Calculated properties

compound	system	functional	ground-state Bader charge of Hf [e]	Bader charge difference Δq of Hf (defective minus pristine crystal) [e]
m-HfO2	lanthanum on the hafnium site next to an oxygen monovacancy, charge +1, on the O site with 3 Hf at 2.04 to 2.14 Å, atom: Hf with 6 O at 2.02 to 2.15 Å, 2.3 Å from the defect	r2SCAN	2.60	-0.05